* Ba2AuScO6 (No. 166): r2SCAN shifted to the HSE06 gap onset of direct absorption at 1 per μm 3.75 eV, computed onset above band gap 0.08 eV, onset of direct absorption at 10 per μm 3.91 eV, direct absorption at 589 nm 0.00 per μm, efficiency of an ideal solar cell 0.5 μm thick by direct absorption 0.4 %
* Co2FeF6 (No. 136): r2SCAN+U shifted to the HSE06 gap onset of direct absorption at 1 per μm 4.74 eV, computed onset above band gap 1.20 eV, onset of direct absorption at 10 per μm 6.73 eV, direct absorption at 589 nm 0.00 per μm, efficiency of an ideal solar cell 0.5 μm thick by direct absorption 0.0 %
* C4H7N8NaO3 (P-1): r2SCAN+rVV10 shifted to the HSE06 gap onset of direct absorption at 1 per μm 4.73 eV, computed onset above band gap 0.11 eV, onset of direct absorption at 10 per μm 4.73 eV, direct absorption at 589 nm 0.00 per μm, efficiency of an ideal solar cell 0.5 μm thick by direct absorption 0.0 %
* Rb2Ag2MgCl6 (No. 166): r2SCAN+rVV10 shifted to the HSE06 gap onset of direct absorption at 1 per μm 4.14 eV, computed onset above band gap 0.07 eV, onset of direct absorption at 10 per μm 5.38 eV, direct absorption at 589 nm 0.00 per μm, efficiency of an ideal solar cell 0.5 μm thick by direct absorption 0.0 %